First-principles data

[PBE] KTiO(BO3) (P3): calculated density = 2.79 g/cm3, signed distance to the hull of all other phases (positive above) = 42 meV/atom, E_coh = 6.16 eV atom⁻¹
[r²SCAN+U] orthorhombic CsMn2F6 (Pmmm): calculated density = 4.20 g/cm3
[r²SCAN] trigonal Sr6La2NiC (P-3m1): calculated density = 3.53 g/cm3, E_coh = 3.14 eV atom⁻¹, DOS at EF = 0.55 per eV per atom
[r²SCAN] rhombohedral Li4Ni3F12 (R-3): calculated density = 3.84 g/cm3, signed distance to the hull of all other phases (positive above) = 41 meV/atom, E_coh = 4.13 eV atom⁻¹